Simulation summary

| Formula | System | Functional | Remark | Result |
|---|---|---|---|---|
| amorphous GaZnO_x (Ga/Zn = 5/1) | O atom (bonded to 1 Ga and 2 Zn at 1.81 to 1.95 Å), quenched, defect-free, sample ID 4 | LAK on r2SCAN geometries | such values missed their lab check; a learned potential made the glass | ¹⁷O NMR quadrupolar coupling parameter C_Q 4.75 MHz |
| amorphous InZnO_x (In/Zn = 1/2) | O atom (bonded to 1 In and 3 Zn at 1.90 to 2.14 Å), quenched, defect-free, sample ID 3 | LAK on r2SCAN geometries | such values missed their lab check; a learned potential made the glass; the sign means little, as η is near 1 | ¹⁷O NMR quadrupolar coupling parameter C_Q 1.34 MHz |
| In-Ga-Zn oxide (amorphous, 3:2:1 metal atomic ratio) | O atom (bonded to 2 In and 1 Ga; 3.30 Å from the defect) at interstitial H (charge -1; as H on metal; nearest metals Ga at 1.6 Å, Ga at 2.9 Å, In at 3.0 Å, Zn at 3.5 Å and Ga at 3.5 Å) | LAK on r2SCAN geometries | such values missed their lab check; a learned potential made the glass; usually not the lowest form at this charge | ¹⁷O NMR quadrupolar coupling parameter C_Q 5.45 MHz |
| amorphous InGaO_x (In/Ga = 1/2) | O atom (bonded to 1 In and 3 Ga; 3.54 Å from the defect) at interstitial H (charge +1; as a hydroxyl; nearest metals Ga at 2.5 Å, In at 2.9 Å, In at 2.9 Å, Ga at 3.0 Å and Ga at 3.2 Å) | r²SCAN | such values missed their lab check; a learned potential made the glass; the structure isn't a minimum in HSE06 | ¹⁷O NMR quadrupolar coupling parameter C_Q 3.46 MHz; η (EFG) 0.38 |
| amorphous GaZnO_x (Ga/Zn = 1/1) | O atom (bonded to 1 Ga and 2 Zn; 2.94 Å from the defect) at an O vacancy holding one H (charge -1; as H on metal; the missing O was bonded to 1 Ga and 2 Zn; nearest metals Ga at 1.7 Å, Zn at 2.0 Å, Zn at 2.3 Å, Zn at 2.8 Å and Ga at 3.6 Å) | LAK on r2SCAN geometries | such values missed their lab check; a learned potential made the glass; it may ionize in a larger cell; metals trap two of the electrons | ¹⁷O NMR quadrupolar coupling parameter C_Q 4.75 MHz |
| amorphous InZnO_x (In/Zn = 5/1) | O atom (bonded to 3 In at 2.13 to 2.15 Å), quenched, defect-free, sample ID 7 | LAK on r2SCAN geometries | such values missed their lab check; a learned potential made the glass; the sign means little, as η is near 1 | ¹⁷O NMR quadrupolar coupling parameter C_Q 2.52 MHz |
| amorphous InZnO_x (In/Zn = 1/5) | O atom (bonded to 3 Zn; 2.91 Å from the defect) at interstitial H (charge -1; as H on metal; nearest metals Zn at 1.7 Å, Zn at 1.7 Å, Zn at 2.1 Å, Zn at 2.6 Å and In at 3.1 Å) | r²SCAN | such values missed their lab check; a learned potential made the glass; usually not the lowest form at this charge | ¹⁷O NMR quadrupolar coupling parameter C_Q 4.58 MHz; η (EFG) 0.43 |
| amorphous InGaO_x (In/Ga = 2/1) | O atom (bonded to 2 In and 1 Ga; 3.16 Å from the defect) at interstitial H (charge -1; as a hydroxyl; nearest metals Ga at 2.4 Å, In at 2.7 Å, In at 2.8 Å, Ga at 2.8 Å and In at 3.0 Å) | HSE06 on r2SCAN geometries | such values missed their lab check; a learned potential made the glass; it may ionize in a larger cell; metals trap two of the electrons, and in HSE06 such forms are almost never as stable as charge +1 | ¹⁷O NMR quadrupolar coupling parameter C_Q 3.62 MHz |